Calculated properties

rhombohedral Ba₄PtO₆ in R3̄c, #167 by r²SCAN+rVV10 => net spin moment 0.00 μB/atom